* SrTi2SnS6 in P4/mmm, at 2 GPa: DFT-PBEsol (V − V_0)/V_0 -2.243 %
* trigonal SnO₂ in P3₂21, at 16 GPa: DFT-PBE (V − V_0)/V_0 -37.73 %
* hexagonal CuCd₄As₃ in P-6m2, at 3 GPa: DFT-PBEsol (V − V_0)/V_0 -5.416 %
* tetragonal Ba₃SnTi₂O₉ in P4/mmm, at 16 GPa: DFT-PBE (V − V_0)/V_0 -8.227 %
* rhombohedral Zn₂InAl₃O₈ in R-3m, at 8 GPa: DFT (r2SCAN) (V − V_0)/V_0 -3.810 %
* In5GaAs6 in P-4m2, at 1 GPa: DFT (r2SCAN) (V − V_0)/V_0 -1.597 %
* GaBNAs in P3m1, at 1.5 GPa: rev-vdW-DF2 (V − V_0)/V_0 -3.437 %
* tetragonal ZnCdPbO₃ in P4mm, at 3 GPa: r2SCAN+rVV10 (V − V_0)/V_0 -6.945 %
* tetragonal TiVMnFe in P4mm, at 10 GPa: DFT-PBEsol (V − V_0)/V_0 -3.875 %
* tetragonal RbGaCuAs₂ in P-4m2, at 8 GPa: DFT (LDA) (V − V_0)/V_0 -13.44 %
* WNb2C3 in P-3m1, at 5 GPa: DFT-PBE (V − V_0)/V_0 -1.498 %
* trigonal SnSi₂CGe₂ in P3m1, at 5 GPa: DFT (r2SCAN) (V − V_0)/V_0 -5.073 %
* tetragonal AgCuSn in I4mm, at 4 GPa: DFT (r2SCAN) (V − V_0)/V_0 -3.964 %
* GeSc2Se2Te2 in R-3m, at 4 GPa: PBE+D3(BJ) (V − V_0)/V_0 -10.80 %
* tetragonal TaVS₅ in I4mm, at 1 GPa: DFT-PBE (V − V_0)/V_0 -1.896 %
* La2MoSbSe2 in P-4m2, at 2 GPa: DFT-PBE (V − V_0)/V_0 -2.787 %
* tetragonal Mg₂CdFeO₄ in P4/mmm, at 2.5 GPa: DFT-PBEsol (V − V_0)/V_0 -2.260 %
* rhombohedral GeSi₃C₆ in R3m, at 1 GPa: rev-vdW-DF2 (V − V_0)/V_0 -0.881 %
* rhombohedral SiC in R3m, at 6 GPa: DFT-PBEsol (V − V_0)/V_0 -3.457 %
* rhombohedral Nb₅C₂N₃ in R-3m, at 4 GPa: DFT-PBEsol (V − V_0)/V_0 -1.211 %
* HfZr2Nb2N5 in I4mm, at 10 GPa: DFT-PBEsol (V − V_0)/V_0 -3.119 %
* CdZn3SeTe3 in P3m1, at 4.5 GPa: DFT-PBEsol (V − V_0)/V_0 -7.418 %
* InPbSi in P63/mmc, at 1.5 GPa: DFT (r2SCAN) (V − V_0)/V_0 -2.720 %
* rhombohedral MgIrAs₂ in R3m, at 1.5 GPa: DFT-PBE (V − V_0)/V_0 -2.047 %